Calculated properties

crystal, case, method, remark, result
Ia-3 In2O3 containing 1.9×10²¹ Hf atoms/cm³ in place of 6.25% of the In atoms, "periodic array of neutral dopants, site beside 6 O, at the undoped r2SCAN lattice, site symmetry 2", r²SCAN, "not checked against measurements; another form is close in energy, and other methods may prefer it", mean nearest-neighbor distance of Hf 2.098 Å; shortest nearest-neighbor distance of Hf 2.049 Å; longest nearest-neighbor distance of Hf 2.174 Å; displacement of Hf from the lattice site 0.00 Å; mean nearest-neighbor distance of the replaced atom in the undoped host 2.189 Å; mean linear lattice strain if the cell were freed 0.199 %
"SnO2 (tetragonal, P42/mnm) with 4.17% Hf occupancy of the Sn site (1.1×10²¹ cm⁻³)", "periodic array of neutral dopants, at the undoped r2SCAN lattice, site symmetry mmm", r²SCAN, not checked against measurements, mean nearest-neighbor distance of Hf 2.070 Å; shortest nearest-neighbor distance of Hf 2.068 Å; longest nearest-neighbor distance of Hf 2.071 Å; displacement of Hf from the lattice site 0.00 Å; mean nearest-neighbor distance of the replaced atom in the undoped host 2.064 Å